Computed values

Task: estimate the r2SCAN result for copper monoxide in No. 129 (remark: doubtful: it includes the strain energy of another functional's geometry).
Answer: heat of formation -0.6 eV atom⁻¹
As measured, CuO (monoclinic, C2/c) has a formation enthalpy of -157.3 kJ/mol.

Q: What does MS2 give for Ge2Ga2Te5 in No. 164 (remark: doubtful: it includes the strain energy of another functional's geometry)?
A: The heat of formation is -0.1 eV atom⁻¹.

Q: What does PBE give for ordered Ga0.8In0.2As in No. 160?
A: The heat of formation is -0.3 eV atom⁻¹.

Task: estimate the MACE-MPA-0 (machine-learned potential) result for SbGaN2 in No. 156.
Answer: heat of formation 0.1 eV atom⁻¹

Q: What does PBEsol give for InGaAl2N4 in No. 111?
A: The heat of formation is -1.0 eV atom⁻¹.

Q: What does r2SCAN give for Co3PtSi4 in No. 146 (remark: doubtful: it includes the strain energy of another functional's geometry)?
A: The heat of formation is -0.4 eV atom⁻¹.

Task: estimate the LDA result for ordered Sn0.5Ge0.5 in No. 186.
Answer: heat of formation 0.0 eV atom⁻¹

Q: What does LAK give for GeTaCSn in P3m1 (remark: doubtful: it includes the strain energy of another functional's geometry)?
A: The heat of formation is 0.8 eV atom⁻¹.

Q: What does PET-OMat-S (machine-learned potential) give for PbSi2CGe2 in No. 44 (remark: doubtful: it relaxed to a cell whose proportions differ from the given one's by over 8%)?
A: The heat of formation is 0.4 eV atom⁻¹.

Q: What does SevenNet-0+D3(BJ) (machine-learned potential) give for BaSrZr2O6 in No. 38?
A: The heat of formation is -3.3 eV atom⁻¹.

Task: estimate the PBEsol result for IrCo3Si4 in R3 (remark: doubtful: it includes the strain energy of another functional's geometry).
Answer: heat of formation -0.7 eV atom⁻¹

Task: estimate the LDA result for TiSnS4 in No. 82.
Answer: heat of formation -0.7 eV atom⁻¹

Task: estimate the RPBE result for VPtNi in No. 44.
Answer: heat of formation -0.4 eV atom⁻¹

Q: What does PBE give for CaAgOF in No. 129?
A: The heat of formation is -2.0 eV atom⁻¹.

Q: What does LDA give for Cd2SeTe in P3m1 (remark: doubtful: it includes the strain energy of another functional's geometry)?
A: The heat of formation is -0.4 eV atom⁻¹.

Q: What does PBE+U give for KAg7Mn2O6 in No. 12?
A: The heat of formation is -0.8 eV atom⁻¹.

Task: estimate the r2SCAN result for ordered Sn0.3Ge0.4Si0.3 in No. 8.
Answer: heat of formation 0.1 eV atom⁻¹

Task: estimate the r2SCAN result for CrAl3O6 in R3 (remark: doubtful: it includes the strain energy of another functional's geometry).
Answer: heat of formation -3.1 eV atom⁻¹

Q: What does PW91 give for KNaNiF4 in No. 107 (remark: doubtful: it includes the strain energy of another functional's geometry)?
A: The heat of formation is -2.4 eV atom⁻¹.

Task: estimate the PW91 result for ordered Al1.5Ga0.5O3 in No. 146 (remark: doubtful: it includes the strain energy of another functional's geometry).
Answer: heat of formation -2.7 eV atom⁻¹

Task: estimate the LDA result for C15 CaAl2 in No. 227.
Answer: heat of formation -0.4 eV atom⁻¹
In experiments on CaAl2 (Fd-3m), the formation enthalpy is -100 kJ/mol.

Q: What does PBE give for NbReS3Se in No. 156 (remark: doubtful: it includes the strain energy of another functional's geometry)?
A: The heat of formation is -0.6 eV atom⁻¹.

Task: estimate the PBE result for In2O3 in Pbcn.
Answer: heat of formation -1.5 eV atom⁻¹
Experiment gives In2O3 (cubic, Ia-3) a formation enthalpy of -925.79 kJ/mol (298.15 K).

Task: estimate the PBEsol result for Ta4Nb2N3 in No. 12.
Answer: heat of formation -1.1 eV atom⁻¹

Task: estimate the LDA result for CsCl-type TaW.
Answer: heat of formation -0.1 eV atom⁻¹

Q: What does LDA give for AuRuC2O6 in No. 148?
A: The heat of formation is -1.1 eV atom⁻¹.

Task: estimate the LDA result for ScHf2TaO8 in No. 82 (remark: doubtful: it includes the strain energy of another functional's geometry).
Answer: heat of formation -3.9 eV atom⁻¹

Task: estimate the PBEsol result for WMoO5 in I4mm.
Answer: heat of formation -1.9 eV atom⁻¹

Q: What does LDA give for GeBi2Se2Te2 in Imm2 (remark: doubtful: it includes the strain energy of another functional's geometry)?
A: The heat of formation is -0.1 eV atom⁻¹.

Task: estimate the r2SCAN+D3(BJ) result for Mo3NbS5Se3 in P3m1.
Answer: heat of formation -1.0 eV atom⁻¹

Task: estimate the PBEsol result for Hf3SnO8 in I-42m.
Answer: heat of formation -3.1 eV atom⁻¹

Task: estimate the PET-OMat-S (machine-learned potential) result for TiPtSi in F-43m.
Answer: heat of formation -1.0 eV atom⁻¹